Simulation summary

With r²SCAN-D4//ωB97X-D3(BJ), we obtain for the gas-phase dissociative ionization e⁻ + SiMeF → SiF + CH3⁺ + 2 e⁻ (remark: not checked against measurements) a thermochemical threshold at 0 K of 13.15 eV. With ωB97M-V//ωB97X-D3(BJ), we obtain for the gas-phase dissociative electron attachment e⁻ + RuCpEt(CO) → RuCp(CO)⁻ + C2H5 (remark: not checked against measurements) a thermochemical threshold at 0 K of 1.86 eV. With r²SCAN-D4//ωB97X-D3(BJ), we obtain for the ionizing electron–NbF4(NCO) collision in the gas phase that yields the NbF4 cation, a neutral NCO fragment and 2 free electrons (remark: not checked against measurements) a thermochemical threshold at 0 K of 11.97 eV. Calculations on the gas-phase reaction e + CF3CF2CHF2 → CF3CF2CHF + F⁺ + 2e (parent molecule: 1,1,1,2,2,3,3-heptafluoropropane) with ωB97M-V//ωB97X-D3(BJ) yield a thermochemical threshold at 0 K of 22.42 eV. With CCSD(T)//ωB97X-D3(BJ), we obtain for the gas-phase dissociative electron attachment e⁻ + Mo(NtBu)H2 → Mo(NtBu)H + H⁻ (remark: not checked against measurements; some of this molecule's thresholds have a large triples correction) a thermochemical threshold at 0 K of 2.09 eV. Calculations on the fragmentation of an isolated Mo(CO)2(NO) molecule into Mo(CO)2⁻ and NO upon electron attachment with B2GP-PLYP-D3(BJ)//ωB97X-D3(BJ) (remark: not checked against measurements; spin-contaminated) yield a thermochemical threshold at 0 K of 1.23 eV. With B2GP-PLYP-D3(BJ)//ωB97X-D3(BJ), we obtain for the gas-phase dissociative ionization e⁻ + GeCl3(NH2) → GeCl2(NH2)⁺ + Cl + 2 e⁻ (remark: not checked against measurements) a thermochemical threshold at 0 K of 11.47 eV. Calculations on the gas-phase dissociative electron attachment e⁻ + NF2Cl → NF2⁻ + Cl with ωB97M-V//ωB97X-D3(BJ) (remark: not checked against measurements) yield a thermochemical threshold at 0 K of 0.41 eV. Calculations on the gas-phase ion-pair formation e⁻ + CrOBr2 → CrBr2⁺ + O⁻ + e⁻ with PBE0-D3(BJ)//ωB97X-D3(BJ) (remark: not checked against measurements) yield a thermochemical threshold at 0 K of 12.39 eV. Calculations on the gas-phase dissociative ionization e⁻ + RuI2(CO) → RuI2⁺ + CO + 2 e⁻ with B2GP-PLYP-D3(BJ)//ωB97X-D3(BJ) (remark: not checked against measurements; a ground state's spin is unsure) yield a thermochemical threshold at 0 K of 10.35 eV. With ωB97M-V//ωB97X-D3(BJ), we obtain for Br⁻ production by DEA to gas-phase SiF3Br with SiF3 as the neutral fragment (remark: not checked against measurements) a thermochemical threshold at 0 K of 1.02 eV. With r²SCAN-D4//ωB97X-D3(BJ), we obtain for the gas-phase electron-impact dissociative ionization HBr + e⁻ → Br⁺ + H + 2e⁻ (remark: not checked against measurements) a thermochemical threshold at 0 K of 15.50 eV. With ωB97M-V//ωB97X-D3(BJ), we obtain for the gas-phase reaction e + SiHF2Cl → SiHF2 + Cl⁺ + 2e (remark: not checked against measurements) a thermochemical threshold at 0 K of 18.05 eV. With PBE0-D3(BJ)//ωB97X-D3(BJ), we obtain for the gas-phase dissociative ionization e⁻ + InCl3(NMe3) → InCl2(NMe3) + Cl⁺ + 2 e⁻ (remark: not checked against measurements) a thermochemical threshold at 0 K of 16.98 eV. Calculations on the gas-phase dissociative ionization e⁻ + PdCp → Pd + Cp⁺ + 2 e⁻ with ωB97M-V//ωB97X-D3(BJ) (remark: not checked against measurements; a structure keeps a stray imaginary mode) yield a thermochemical threshold at 0 K of 10.04 eV. Calculations on the gas-phase dissociative ionization e⁻ + SnMe2Cl2 → SnMeCl2⁺ + CH3 + 2 e⁻ with ωB97M-V//ωB97X-D3(BJ) (remark: not checked against measurements) yield a thermochemical threshold at 0 K of 10.70 eV. With r²SCAN-D4//ωB97X-D3(BJ), we obtain for the gas-phase dissociative electron attachment e⁻ + RhOI2 → RhI2 + O⁻ (remark: not checked against measurements; a ground state's spin is unsure) a thermochemical threshold at 0 K of 2.67 eV. Calculations on the gas-phase dissociative ionization e⁻ + Al(acac)2 → Al(acac)⁺ + acac + 2 e⁻ (acac: acetylacetonato) with r²SCAN-D4//ωB97X-D3(BJ) (remark: not checked against measurements) yield a thermochemical threshold at 0 K of 11.64 eV. With r²SCAN-D4//ωB97X-D3(BJ), we obtain for the gas-phase dissociative electron attachment e⁻ + Al(NEt2)3 → Al(NEt2)2⁻ + NEt2 (remark: not checked against measurements) a thermochemical threshold at 0 K of 2.55 eV. Calculations on the gas-phase ion-pair formation e⁻ + Ir(MeCp)(C4H6) → Ir(C4H6)⁺ + MeCp⁻ + e⁻ (ligand: butadiene) with PBE0-D3(BJ)//ωB97X-D3(BJ) (remark: not checked against measurements) yield a thermochemical threshold at 0 K of 10.14 eV. Calculations on the gas-phase dissociative ionization e⁻ + GeMe2Et → GeMe2 + C2H5⁺ + 2 e⁻ with r²SCAN-D4//ωB97X-D3(BJ) (remark: not checked against measurements; a structure keeps a stray imaginary mode) yield a thermochemical threshold at 0 K of 10.16 eV. With CCSD(T)//ωB97X-D3(BJ), we obtain for the gas-phase dissociative electron attachment e⁻ + HfFCl2 → HfFCl + Cl⁻ (remark: not checked against measurements; spin-contaminated) a thermochemical threshold at 0 K of 1.57 eV. Calculations on the ionizing electron–GeH2(OH) collision producing GeH2 + OH⁺ + 2e in the gas phase with ωB97M-V//ωB97X-D3(BJ) (remark: not checked against measurements) yield a thermochemical threshold at 0 K of 16.05 eV. Calculations on the gas-phase ion-pair formation e⁻ + NbO(OMe) → Nb(OMe)⁺ + O⁻ + e⁻ with B2GP-PLYP-D3(BJ)//ωB97X-D3(BJ) (remark: not checked against measurements) yield a thermochemical threshold at 0 K of 12.34 eV. Calculations on I⁻ production by DEA to gas-phase SnBr2I with SnBr2 as the neutral fragment with ωB97M-V//ωB97X-D3(BJ) (remark: not checked against measurements) yield a thermochemical threshold at 0 K of -2.13 eV. With ωB97M-V//ωB97X-D3(BJ), we obtain for H⁻ production by DEA to gas-phase BH(OH)2 with B(OH)2 as the neutral fragment (remark: not checked against measurements) a thermochemical threshold at 0 K of 3.79 eV. Calculations on the gas-phase dissociative electron attachment e⁻ + ZrCl2(OiPr) → ZrCl(OiPr) + Cl⁻ with r²SCAN-D4//ωB97X-D3(BJ) (remark: not checked against measurements; a ground state's spin is unsure) yield a thermochemical threshold at 0 K of 1.83 eV. With r²SCAN-D4//ωB97X-D3(BJ), we obtain for the electron-induced heterolytic cleavage SnF2Br → SnFBr⁺ + F⁻ in the gas phase (remark: not checked against measurements) a thermochemical threshold at 0 K of 9.71 eV. With ωB97M-V//ωB97X-D3(BJ), we obtain for the gas-phase dissociative electron attachment e⁻ + PtMe3 → PtMe2⁻ + CH3 (remark: not checked against measurements) a thermochemical threshold at 0 K of 0.35 eV. Calculations on O⁻ production by DEA to gas-phase CCl3O with CCl3 as the neutral fragment (parent molecule: trichloromethoxy radical) with B2GP-PLYP-D3(BJ)//ωB97X-D3(BJ) (remark: not checked against measurements) yield a thermochemical threshold at 0 K of 2.10 eV. Calculations on the gas-phase dissociative ionization e⁻ + nPrNH2 → CH3CH2CH2NH + H⁺ + 2 e⁻ (parent molecule: propylamine) with PBE0-D3(BJ)//ωB97X-D3(BJ) yield a thermochemical threshold at 0 K of 17.68 eV. With CCSD(T)//ωB97X-D3(BJ), we obtain for the W(OH)2⁻ + O dissociation channel of electron attachment to an isolated WO(OH)2 molecule (remark: not checked against measurements) a thermochemical threshold at 0 K of 7.10 eV.